First-principles data

compound  system  method  remark  initial-state O 1s core-level binding energy shift relative to the O average in the defect-free film [eV]  initial-state chemical shift of the O 1s XPS binding energy from the same atom's defect-free value [eV]
a-InGaZnO4 model prepared by cooling at 270 K/ps  O atom (bonded to 3 In and 1 Zn; 2.47 Å from the defect) at an O vacancy (charge +2; the missing O was bonded to 3 In and 1 Ga; nearest metals In at 2.2 Å, In at 2.3 Å, Ga at 2.3 Å, In at 2.7 Å and In at 3.4 Å)  r2SCAN meta-GGA  not checked against measurements; a learned potential made the glass; the structure isn't a minimum in HSE06; without the cell's charged background, about 0.2 eV higher per unit of positive charge; with the core hole its sign may differ  0.14  0.24